Simulation summary

SiO₂(101) (α-cristobalite, single SiOH: 4.9 nm⁻²), C atom (in C10H29N4Ta; bonded to 3 H and N; one of 6 alike) of reacted Ta(NtBu)(NMe2)3 (turned into C10H29N4Ta (with H2 from the slab, on O)), coverage = 0.61/nm2
functional: PBEsol ΔSCF on r²SCAN+rVV10 geometries
remark: not checked against measurements; other products may be lower
core-level C 1s binding-energy shift (relative to C bonded to 3 H and N in gaseous Ta(NtBu)(NMe2)3, a mean over 6 such atoms): 0.61 eV